DFT-r2SCAN predicts that Cu3Ga5Sr2 (Ibam, no. 72) has a formation energy per atom of -0.4 eV/atom. r2SCAN+rVV10 gives C12H12MnN10O2 (P2_1/c, no. 14) a formation energy per atom of -0.1 eV/atom. DFT-r2SCAN predicts that Al3ZnZr12 (P4/mmm, no. 123) has a formation energy per atom of -0.3 eV/atom. DFT-r2SCAN predicts that Co5NbSc4 (P4/mmm, no. 123) has a formation energy per atom of -0.3 eV/atom. DFT-r2SCAN gives BaGe2La (Cmcm, no. 63) a formation energy per atom of -0.8 eV/atom. r2SCAN+rVV10 predicts that CdCsNpTe3 (Cmcm, no. 63) has a formation energy per atom of -1.2 eV/atom. r2SCAN+U predicts that Cu17Mg7O24 (Pmm2, no. 25) has a formation energy per atom of -1.4 eV/atom. DFT-r2SCAN gives Au4InMg (Cmmm, no. 65) a formation energy per atom of -0.3 eV/atom. DFT-r2SCAN predicts that CaCo4Sn12 (Im-3) has a formation energy per atom of 0.0 eV/atom. DFT-r2SCAN gives Ba2NbO6Pu (C2/m, no. 12) a formation energy per atom of -3.2 eV/atom. DFT-r2SCAN predicts that PS2Se3Y6 (C2/m, no. 12) has a formation energy per atom of -2.1 eV/atom. DFT-r2SCAN gives Cu5Ni (Cm, no. 8) a formation energy per atom of 0.0 eV/atom.